First-principles data

- W3Mo [P2/m, #10], sheared by +3% between the [001] and [010] axes: DFT (PBE) energy relative to the unstrained cell 6.340 meV/atom, shear stress 4.126 GPa
- ZrPt3Se8 [P2/m, #10], biaxially strained by +0.8% in the (001) plane: vdW-DF (remark: doubtful: it relaxed to a cell whose proportions differ from the given one's by over 8%) energy relative to the unstrained cell 1.193 meV/atom, mean in-plane stress, positive in tension 0.922 GPa
- Fe2Co2PdNi3 [Pmm2, #25], biaxially strained by +3% in the (001) plane: EAM (force field) energy relative to the unstrained cell 5.799 meV/atom, mean in-plane stress, positive in tension 1.948 GPa
- In2GaAlN4 [P3m1, #156], biaxially strained by +1% in the (0001) plane: GFN1-xTB (tight binding) energy relative to the unstrained cell 1.254 meV/atom, mean in-plane stress, positive in tension 1.493 GPa
- CsSnClIBr [P4/mmm, #123], -2.4% strain applied along the [100] axis: r2SCAN meta-GGA (remark: doubtful) energy relative to the unstrained cell 3.805 meV/atom
- ZrNbCN [P4/mmm, #123], biaxially strained by +2.4% in the (001) plane: PET-OMat-S (machine-learned potential) energy relative to the unstrained cell 24.08 meV/atom, mean in-plane stress, positive in tension 12.82 GPa
- InSc3O6 [R3], +2% biaxial strain in the (0001) plane: PET-OMAD-S+D3(BJ) (machine-learned potential) energy relative to the unstrained cell 10.09 meV/atom, mean in-plane stress, positive in tension 6.867 GPa
- Mg3Zn2O5 [R-3m], +1.5% uniaxial strain along [0001]: DFT (PBEsol) energy relative to the unstrained cell 1.912 meV/atom, uniaxial stress, positive in tension 4.274 GPa